Simulation summary

At the r2SCAN level, BaCaAu₂In (I4̄m2) shows a hyperbolic bandwidth of 0.00 eV and an average interband dielectric loss factor ε″ over the 800–2500 nm band of 35. According to r2SCAN, Ni₂ZnAs (P2₁/c) has a hyperbolic bandwidth of 0.00 eV and an average interband dielectric loss factor ε″ over the 800–2500 nm band of 37. According to r2SCAN, Sc2Mg3Hf2 (Cmmm) has a hyperbolic bandwidth of 0.00 eV and an average interband dielectric loss factor ε″ over the 800–2500 nm band of 47. According to r²SCAN+rVV10, TaSe2 (P63mc) has a hyperbolic bandwidth of 0.53 eV and an average interband dielectric loss factor ε″ over the 800–2500 nm band of 14. At the r2SCAN level, Sr₃Ag₂Al₇ (R3̄m) shows a hyperbolic bandwidth of 0.00 eV and an average interband dielectric loss factor ε″ over the 800–2500 nm band of 36. According to r2SCAN, LaAuIn₃ (I4mm) has a hyperbolic bandwidth of 0.00 eV and an average interband dielectric loss factor ε″ over the 800–2500 nm band of 40. According to r²SCAN+rVV10, La2Ge2Se (R-3m) has a hyperbolic bandwidth of 0.00 eV and an average interband dielectric loss factor ε″ over the 800–2500 nm band of 28. At the r2SCAN level, BaPtZn₂Ga (Imm2) shows a hyperbolic bandwidth of 0.00 eV and an average interband dielectric loss factor ε″ over the 800–2500 nm band of 42.